DFT results

Within ωB97M-V//ωB97X-D3(BJ), the gas-phase dissociative electron attachment e⁻ + Cu(acac)2 → Cu(acac) + acac⁻ (acac: acetylacetonato) (remark: not checked against measurements) is found to have a minimum energy thermochemically required for the reaction at 0 K of 0.31 eV.

the gas-phase dissociative ionization e⁻ + SbEt → Sb + C2H5⁺ + 2 e⁻ was studied in r2SCAN-D4//ωB97X-D3(BJ) (remark: not checked against measurements), where its minimum energy thermochemically required for the reaction at 0 K equals 10.09 eV.

the ion-pair process [GaI3]2(g) + e⁻ → GaI3⁺(g) + GaI3⁻(g) + e⁻ was studied in PBE0-D3(BJ)//ωB97X-D3(BJ) (remark: not checked against measurements), where its minimum energy thermochemically required for the reaction at 0 K equals 7.90 eV.

Within B2GP-PLYP-D3(BJ)//ωB97X-D3(BJ), electron-induced heterolytic cleavage of gas-phase Nb(SH) into the Nb cation and the SH anion (remark: not checked against measurements; an atom's spin-orbit lowering may be too small) is found to have a minimum energy thermochemically required for the reaction at 0 K of 8.12 eV.

Within r2SCAN-D4//ωB97X-D3(BJ), the gas-phase dissociative ionization e⁻ + GaMe3(CO) → GaMe2(CO)⁺ + CH3 + 2 e⁻ (remark: not checked against measurements) is found to have a minimum energy thermochemically required for the reaction at 0 K of 8.72 eV.

free-electron attachment to vapor-phase GaCl2(OH2) releasing one chlorine atom and leaving GaCl(OH2)⁻ as a loosely bound adduct of its fragments was studied in CCSD(T)//ωB97X-D3(BJ) (remark: not checked against measurements), where its minimum energy thermochemically required for the reaction at 0 K equals 1.94 eV.

the gas-phase dissociative electron attachment e⁻ + Se(NH2)(NEtMe) → Se(NEtMe) + NH2⁻ was studied in r2SCAN-D4//ωB97X-D3(BJ) (remark: not checked against measurements), where its minimum energy thermochemically required for the reaction at 0 K equals 1.46 eV.

the gas-phase dissociative ionization e⁻ + In(C5Me5)Me → InMe + C5Me5⁺ + 2 e⁻ was studied in ωB97M-V//ωB97X-D3(BJ) (remark: not checked against measurements), where its minimum energy thermochemically required for the reaction at 0 K equals 7.78 eV.

Within r2SCAN-D4//ωB97X-D3(BJ), the gas-phase dissociative electron attachment e⁻ + GaMe2(NMe2) → GaMe(NMe2) + CH3⁻ (remark: not checked against measurements) is found to have a minimum energy thermochemically required for the reaction at 0 K of 3.15 eV.

the gas-phase dissociative electron attachment e⁻ + SiMe2I2 → SiMeI2⁻ + CH3 was studied in B2GP-PLYP-D3(BJ)//ωB97X-D3(BJ) (remark: not checked against measurements), where its minimum energy thermochemically required for the reaction at 0 K equals 1.16 eV.

Within r2SCAN-D4//ωB97X-D3(BJ), the gas-phase dissociative electron attachment e⁻ + NbO(OH)3 → NbO(OH)2 + OH⁻ (remark: not checked against measurements) is found to have a minimum energy thermochemically required for the reaction at 0 K of 3.47 eV.

Within r2SCAN-D4//ωB97X-D3(BJ), the gas-phase ion-pair formation e⁻ + SnH2(NH2)2 → SnH(NH2)2⁺ + H⁻ + e⁻ (remark: not checked against measurements) is found to have a minimum energy thermochemically required for the reaction at 0 K of 8.94 eV.

Within PBE0-D3(BJ)//ωB97X-D3(BJ), the gas-phase ion-pair formation e⁻ + Te(OH) → Te⁺ + OH⁻ + e⁻ (remark: not checked against measurements) is found to have a minimum energy thermochemically required for the reaction at 0 K of 10.00 eV.

Within CCSD(T)//ωB97X-D3(BJ), the gas-phase ion-pair formation e⁻ + Hacac → CH3C(O)CHC(CH2)OH⁺ (rearranged) + H⁻ + e⁻ (parent molecule: acetylacetone (enol)) (remark: not checked against measurements) is found to have a minimum energy thermochemically required for the reaction at 0 K of 11.71 eV.

the gas-phase dissociative ionization e⁻ + GeH2Et → GeHEt + H⁺ + 2 e⁻ was studied in CCSD(T)//ωB97X-D3(BJ) (remark: not checked against measurements), where its minimum energy thermochemically required for the reaction at 0 K equals 15.99 eV.

Within ωB97M-V//ωB97X-D3(BJ), the gas-phase dissociative electron attachment e⁻ + Ge(SiCl3)Cl3 → Ge(SiCl3)Cl2 + Cl⁻ (remark: not checked against measurements) is found to have a minimum energy thermochemically required for the reaction at 0 K of 0.24 eV.

the gas-phase dissociative electron attachment e⁻ + aniline → Ph + NH2⁻ was studied in ωB97M-V//ωB97X-D3(BJ) (remark: not checked against measurements), where its minimum energy thermochemically required for the reaction at 0 K equals 3.81 eV.

Within B2GP-PLYP-D3(BJ)//ωB97X-D3(BJ), the gas-phase dissociative ionization e⁻ + NiCl2(NCMe) → NiCl(NCMe) + Cl⁺ + 2 e⁻ (NCMe: acetonitrile) (remark: not checked against measurements; the double hybrid and the other functionals disagree) is found to have a minimum energy thermochemically required for the reaction at 0 K of 15.28 eV.

Within ωB97M-V//ωB97X-D3(BJ), dissociative electron attachment to gas-phase MnBr yielding Br⁻ and Mn (remark: not checked against measurements) is found to have a minimum energy thermochemically required for the reaction at 0 K of -0.56 eV.

the dissociative (e,2e) reaction of gas-phase HNiPr2 leading to neutral NiPr2 and the H⁺ ion (parent molecule: diisopropylamine) was studied in ωB97M-V//ωB97X-D3(BJ), where its minimum energy thermochemically required for the reaction at 0 K equals 17.42 eV.

the dissociative (e,2e) reaction of gas-phase TaO2H leading to neutral Ta(O)H and the O⁺ ion was studied in ωB97M-V//ωB97X-D3(BJ) (remark: not checked against measurements; a ground state's spin is unsure), where its minimum energy thermochemically required for the reaction at 0 K equals 20.93 eV.

the ionizing electron–Cr(PF3)3 collision producing Cr(PF3)2 + PF3⁺ + 2e in the gas phase was studied in ωB97M-V//ωB97X-D3(BJ) (remark: not checked against measurements; a ground state's spin is unsure), where its minimum energy thermochemically required for the reaction at 0 K equals 12.34 eV.

the gas-phase dissociative ionization e⁻ + Ru(C6H6)(cod) → Ru(C6H6)⁺ + cod + 2 e⁻ (cod: 1,5-cyclooctadiene) was studied in B2GP-PLYP-D3(BJ)//ωB97X-D3(BJ) (remark: not checked against measurements), where its minimum energy thermochemically required for the reaction at 0 K equals 10.54 eV.

Within PBE0-D3(BJ)//ωB97X-D3(BJ), the gas-phase dissociative ionization e⁻ + HMe-amd → Me-amd + H⁺ + 2 e⁻ (parent molecule: N,N'-dimethylacetamidine) is found to have a minimum energy thermochemically required for the reaction at 0 K of 17.52 eV.

the gas-phase ion-pair formation e⁻ + Hf(OiPr) → Hf⁺ + OiPr⁻ + e⁻ was studied in r2SCAN-D4//ωB97X-D3(BJ) (remark: not checked against measurements; an atom's spin-orbit lowering may be too small), where its minimum energy thermochemically required for the reaction at 0 K equals 10.10 eV.

Within r2SCAN-D4//ωB97X-D3(BJ), the gas-phase dissociative ionization e⁻ + Nb(O)Me3 → NbMe3⁺ + O + 2 e⁻ (remark: not checked against measurements) is found to have a minimum energy thermochemically required for the reaction at 0 K of 14.44 eV.

Within B2GP-PLYP-D3(BJ)//ωB97X-D3(BJ), F atom elimination from MoF2Cl4 upon gas-phase electron capture to leave the MoFCl4⁻ anion (remark: not checked against measurements) is found to have a minimum energy thermochemically required for the reaction at 0 K of -0.82 eV.

Within B2GP-PLYP-D3(BJ)//ωB97X-D3(BJ), the gas-phase ion-pair formation e⁻ + AsCl2(NEt2) → AsCl2⁻ + NEt2⁺ (rearranged) + e⁻ (remark: not checked against measurements; a ground state's spin is unsure) is found to have a minimum energy thermochemically required for the reaction at 0 K of 5.95 eV.

Within PBE0-D3(BJ)//ωB97X-D3(BJ), the gas-phase dissociative ionization e⁻ + CHFCl2 → CFCl2⁺ + H + 2 e⁻ is found to have a minimum energy thermochemically required for the reaction at 0 K of 12.16 eV.

Within ωB97M-V//ωB97X-D3(BJ), the gas-phase dissociative electron attachment e⁻ + HfMe3 → HfMe2 + CH3⁻ (remark: not checked against measurements; the spin-orbit correction may lower a closed shell slightly too much) is found to have a minimum energy thermochemically required for the reaction at 0 K of 3.00 eV.

Within B2GP-PLYP-D3(BJ)//ωB97X-D3(BJ), the process e⁻ + GeH(OH)2 → GeH(OH) + OH⁻ (dissociative attachment, gas phase) (remark: not checked against measurements) is found to have a minimum energy thermochemically required for the reaction at 0 K of 1.03 eV.

Within r2SCAN-D4//ωB97X-D3(BJ), the gas-phase dissociative ionization e⁻ + SiHMe2 → SiHMe + CH3⁺ + 2 e⁻ (remark: not checked against measurements) is found to have a minimum energy thermochemically required for the reaction at 0 K of 13.02 eV.